Computed values

Within HSE06 on r²SCAN geometries, an O atom (bonded to 4 Zn at 1.89 to 2.04 Å) in amorphous In-Ga-Zn-O (In:Ga:Zn = 5:1:6) (quenched, defect-free, sample ID 7) (remark: such values missed their lab check; a learned potential made the glass) is found to have a C_Q (e²qQ/h) of ¹⁷O of 1.76 MHz.
Within PBE0-D3(BJ)/SMD//B3LYP-D4 with no outer waters, the aqueous conversion of [Zn(CH2N5)2(OH)(H2O)]⁻ (distorted tetrahedral, singlet, ligand bound by 2 ring N) to [Zn(CH2N5)2(OH)]⁻ (trigonal planar, singlet, ligand bound by 2 ring N) (balanced by liquid water; ligand, in any protonation state: 5-aminotetrazolate) (remark: not checked against measurements) is found to have a standard Gibbs energy change (ΔG°, 25 °C) of 13.1 kJ mol⁻¹.
Within PBE0-D3(BJ)/SMD//B3LYP-D4, aqueous etching of the B–O linkage of the cluster B(OH)F-OSi(OH)3, modelling borosilicate glass, by HF2⁻ and NH4⁺ (associative mechanism, 3 additional explicit waters, preformed etchant complex at 1 mol/L) (remark: this method missed its lab check; the change with temperature is unreliable; rough, as its top isn't a saddle) is found to have a common logarithm of the transition-state theory (TST) rate per bond per second with 1 molar pre-associated etchant at 80 °C of 5.6.
An O atom (bonded to 2 Ga and 1 Zn; 3.81 Å from the defect) at an O vacancy (charge +2; the missing O was bonded to 1 In, 2 Ga and 1 Zn; nearest metals In at 2.2 Å, Ga at 2.3 Å, Ga at 2.3 Å, Zn at 2.4 Å and Ga at 3.2 Å) in amorphous In-Ga-Zn-O (In:Ga:Zn = 1:2:1) was studied in HSE06 on r²SCAN geometries (remark: such values missed their lab check; a learned potential made the glass; includes a lasting rearrangement of the glass), where its C_Q (e²qQ/h) of ¹⁷O equals 5.90 MHz.
Within r²SCAN+rVV10, the band of the Si-O stretch of OH bonded to Si (mixed with the bend of OH bonded to Si; motion of the slab's own bonds; 6 modes per cell) at the reacting site before the step O-H* + HfCp(NMe2)3 → O-Hf(C5H5)(NMe2)2* + HNMe2 on α-cristobalite SiO2(101) with a single-silanol density of 4.9 nm⁻² (cell area 1.6 nm²) (remark: not checked against measurements) is found to have an IR band intensity per simulation cell (electric field along the surface normal) of 480 km/mol.
Within rev-vdW-DF2, Co(CO)4 on Co/Si-terminated CoSi(100) in the presence of preadsorbed iodine (4.3 × 10¹⁴ atoms/cm²) (surface cell area 1.17 nm²) (remark: it may split as it lands) is found to have a nearest surface Si distance from adsorbate Co of 2.38 Å, a minimum Co(ads)-Co(surf) bond distance of 2.58 Å, a nearest surface Co distance from adsorbate C of 1.84 Å, a r_max(Co–C), adsorbate-internal bonds of 2.00 Å and a r_max(C–O), adsorbate-internal bonds of 1.18 Å.
a substrate-free HfO2 film with a thickness of 6 cation layers, cut parallel to the (100) plane of the polar Pca21 crystal (polar axis c, 1×2 cell, bare, 1 Y for Hf and 1 interstitial H per 51 Å² cell, dopants in the second cation layer) was studied in LDA on r²SCAN+rVV10 geometries (remark: the same calculation in r2SCAN+rVV10 missed its lab check; includes a move of the H to the surface; the doped film is only metastable with the dopants in the middle), where its yttrium segregation energy with respect to the slab center (negative values favor segregation) equals -1.009 eV per Y.
the vapor-phase ligand metathesis of PtH2F4 with SiH4 giving PtH3F3 and SiH3F was studied in ωB97X-D3(BJ) (remark: a species has a lower, rearranged form), where its newly formed Pt–H bond distance in product 1 equals 1.55 Å, its MBO of the newly formed Pt–H bond in product 1 equals 0.85 and its q_Pt (Hirshfeld, product 1) equals 0.66 e.
Within ωB97M-V/SMD//B3LYP-D4, aqueous Si(OH)3-SiH(SiH3)2 (before any attack on the bond shown by the dash) is found to have a Wiberg index of the scissile Si–Si bond to the leaving group of 0.88, an IAO atomic charge at the Si centre of 1.58 e, a charge of the departing Si atom in the intrinsic atomic orbital basis of -0.10 e, a highest occupied MO energy of -9.696 eV and a LUMO eigenvalue (state may have diffuse character) of 0.729 eV.
a lone Hf adatom at a step of Au(100) whose edge runs along a close-packed row was studied in r²SCAN+rVV10 (remark: this method missed its lab check on barriers; the adatom is metastable, as it's lower once it enters or rearranges the surface), where its diffusion barrier for hopping along the lower step edge equals 0.306 eV.
Within ωB97M-V/SMD//B3LYP-D4, Ge–Si bond oxidation in GeH(GeH3)(SiH3)-SiH3 (SiGe cluster model) by aqueous H2O2 (3 additional explicit water molecules, 1 M etchant, stepwise oxidation, alternative to the lowest pathway found) (remark: this method missed its lab check; ωB97M-V's barriers for Ge and SiGe are far above those from measured etch rates) is found to have a ΔG‡ at 25 °C (maximum rise in G from the reactants or any prior minimum) of 134.2 kJ mol⁻¹.
Within rev-vdW-DF2, rhenium cluster (n = 2) on a bare GaAs(110) substrate (lowest-energy structure found, unreacted with the surface) (remark: the same calculation in r2SCAN+rVV10 missed its lab check; may include a change of the surface itself; an atom lies within the surface; rests on an intact structure that is metastable against reacting with the surface; the flat form isn't level) is found to have a −E_form per atom of the adsorbed cluster, relative to isolated adatoms (positive = stable) of 0.84 eV, a single-atom removal energy, referenced to an isolated adatom on the surface of 1.68 eV, an E_form per atom (vs. bulk metal) of 3.24 eV and a per-atom atomisation energy of the adsorbed cluster into gas-phase atoms, leaving the clean slab of 4.84 eV.